Simulation summary

PBE0-D3(BJ)/SMD//B3LYP-D4 gives aqueous Si-Ge scission with OH⁻ as the etching species (Si(GeH3)2F-GeH3 cluster for SiGe) (3 added explicit waters, c(etchant) = 1 mol/L, along the associative path) (remark: this method missed its lab check) a Gibbs free energy of the reactant complex relative to the separated reactants at 25 °C of 34.2 kJ mol⁻¹, a ΔG_TS1 vs. isolated reactants (Si–O bond making plus 2 H transfers, T = 25 °C) of 36.9 kJ mol⁻¹, a relative free energy ΔG of the adduct IM1 at 25 °C (separated reactants taken as zero) of -14.4 kJ mol⁻¹, a ΔG(separated reactants → Int2) at 25 °C, with the bond cleaved and a new substituent on the central atom of -8.9 kJ mol⁻¹, a G_rel of the 3rd TS (H transfer, T = 25 °C, zero at separated reactants) of -5.5 kJ mol⁻¹ and a Gibbs free energy of the product complex relative to the separated reactants at 25 °C of -76.6 kJ mol⁻¹.
r²SCAN predicts that cleavage fracture along a (111) sheet of N_i defects in Cu (space group Fm-3m) (1 N per 4 primitive in-plane unit cells (planar density 4.52 × 10¹⁴ cm⁻²), electrically neutral cell, cleaved between layers initially 2.06 Å apart, N on the relaxed fracture surface) has a Bader charge on N of -0.91 e, a shortest N-Cu interatomic distance of 1.811 Å and a N height above the topmost host atom of 1.00 Å.
r2SCAN+rVV10 with HSE06 band edges predicts that a substitutional scandium impurity at the tungsten site (ScW) in 2H-S2W (remark: this method missed its lab check) has a max. stable charge state q of 0.00 e.
r2SCAN+rVV10 predicts that the reaction [C2H3O2]H* + Ru(EtCp)2 → [C2H3O2]Ru(EtCp)* + EtCpH (Ru(EtCp)2 = bis(ethylcyclopentadienyl)ruthenium) at a full inhibitor layer of acetic acid (bound by AcOH + OH* → C2H3O2* + H2O; 3.9 per nm²), less one molecule per cell, on a-Ta2O5 with an OH site density of 4.7 sites/nm² (1.27 nm² supercell) (remark: not checked against measurements; one patch of a glass that a learned potential made; the slab has a lower form) has an adsorbed-product state energy with respect to the isolated reactants of -0.23 eV and a ΔE_rxn (separated reactants → separated products) of 0.83 eV.